Simulation summary

LDA predicts that wurtzite AlN with Ga on 12.5% of the cation sites and Gd on 12.5% of the cation sites (stress-free, one quasi-random Al36Ga6Gd6N48 cell) (remark: the same calculation in r2SCAN+rVV10 missed its lab check) has an ε$_{∞}$ perpendicular to c of 5.21 and a high-frequency relative permittivity ε$_{∞}$ along c of 5.34.
PBEsol gives wurtzite AlN with Ca on 12.5% of the cation sites and Hf on 12.5% of the cation sites (stress-free, one quasi-random Al36Ca6Hf6N48 cell) (remark: the same calculation in r2SCAN+rVV10 missed its lab check) an ε$_{∞}$ perpendicular to c of 5.22 and a high-frequency relative permittivity ε$_{∞}$ along c of 5.50.